Simulation summary

Task: estimate the HSE06+D3(BJ) result for ScAs3S6 (R3m, No. 160).
Answer: average volume per atom 19.4 Å³/atom